When the reaction [C6H5N]H* + Mo(NMe2)4 → [C6H5N]Mo(NMe2)3* + HNMe2 (Mo(NMe2)4 = tetrakis(dimethylamido)molybdenum) at a full inhibitor layer of aniline (bound by aniline → C6H6N* + ½ H2; 2.6 per nm²) on pristine Mo(110) (1.54 nm² surface unit cell, gas-phase pressure of 10 Pa) is calculated with transition-state theory on rev-vdW-DF2//r2SCAN+rVV10 (remark: not checked against measurements; with estimated vibrations), the log10 of the net rate per site in s⁻¹, ignoring competing reactions (150 °C) is -18.3, the log10 of the net rate per site in s⁻¹, ignoring competing reactions (250 °C) is -15.8 and the log10 of the net rate per site in s⁻¹, ignoring competing reactions (350 °C) is -14.1.